DFT results

| crystal | case | method | remark | result |
|---|---|---|---|---|
| the gas-phase dissociation ZnEt → Zn + C2H5 | - | r2SCAN-D4//ωB97X-D3(BJ) | not checked against measurements | BDE at 0 K 0.48 eV |
| 3C-carborundum | Y atom occupying a Si lattice site, q = -1 | DFT-HSE06 | from a small supercell, whose images affect the defect strongly | distance between Y and its 4 nearest C neighbours 2.19 Å; radial force constant kr between Y and each of its 4 nearest C neighbours 13.1 eV/Å² |